First-principles data

| Compound | Symmetry | Method | Result |
|---|---|---|---|
| Ca6 O2 Sb3 | I4/mmm | r2SCAN+rVV10 | imaginary part of the interband dielectric function at 0.5 eV 14; imaginary part of the interband dielectric function at 0.75 eV 5.0; imaginary part of the interband dielectric function at 1 eV 2.2; imaginary part of the interband dielectric function at 1.25 eV 0.95; imaginary part of the interband dielectric function at 1.5 eV 0.32; imaginary part of the interband dielectric function at 2 eV 0.15 |
| Ru1 S6 Zr3 | R-3 | r2SCAN | imaginary part of the interband dielectric function at 3 eV 7.6; imaginary part of the interband dielectric function at 5 eV 9.2 |
| Ag1 Sn3 Sr2 Zn4 | P-4m2 | r2SCAN | imaginary part of the interband dielectric function at 0.5 eV 25; imaginary part of the interband dielectric function at 0.75 eV 21; imaginary part of the interband dielectric function at 1 eV 19; imaginary part of the interband dielectric function at 1.25 eV 17; imaginary part of the interband dielectric function at 1.5 eV 17; imaginary part of the interband dielectric function at 2 eV 23 |
| EuNiIn2 | Cmcm | r2SCAN | imaginary part of the interband dielectric function at 0.5 eV 48; imaginary part of the interband dielectric function at 0.75 eV 37; imaginary part of the interband dielectric function at 1 eV 34; imaginary part of the interband dielectric function at 1.25 eV 24; imaginary part of the interband dielectric function at 1.5 eV 18; imaginary part of the interband dielectric function at 2 eV 18 |